## As3In5N2 [#8], Si_N defect, 1/6 substitution
WC results
remark: doubtful: it includes the strain energy of another functional's geometry
substitution energy E_sub: 0.9 eV